{"formula": "La-Pd-Au compound La2Pd2Au3", "sg": "C2/m, monoclinic", "xc": "DFT-PBEsol", "electronic DOS in a window of about ±0.2 eV centered on the Fermi energy [states/eV per atom]": 0.442}
{"formula": "YbPt", "sg": "Pm-3m", "xc": "DFT (LDA)", "electronic DOS in a window of about ±0.2 eV centered on the Fermi energy [states/eV per atom]": 8.788, "mean carrier speed at the Fermi energy [10⁵ m/s]": 0.360}
{"formula": "Hf-Mn-Pd compound Hf3Mn2Pd", "sg": "P4/mmm, tetragonal", "case": "-2% biaxial strain in the (110) plane", "xc": "DFT (r2SCAN)", "electronic DOS in a window of about ±0.2 eV centered on the Fermi energy [states/eV per atom]": 0.385, "average in-plane stress (tensile positive) [GPa]": -6.084}
{"formula": "ReCl6 (rhenium hexachloride)", "sg": "P-31m, trigonal", "case": "+1% biaxial strain in the (0001) plane", "xc": "DFT (LDA)", "electronic DOS in a window of about ±0.2 eV centered on the Fermi energy [states/eV per atom]": 0.801, "maximum spin magnetic moment on a single atom [μ_B]": 0.000}